DFT results

Ag2Cu3Cl8 in P-1, triclinic | r2SCAN | shortest Cu–Cl bond length 2.29 angstrom | shortest Ag–Cl bond length 2.59 angstrom
C21H15BiO6 in R3 | r2SCAN+rVV10 | shortest H–C bond length 1.08 angstrom | shortest C–O bond length 1.25 angstrom | distance between nearest carbon atoms 1.39 angstrom | shortest Bi–O bond length 2.33 angstrom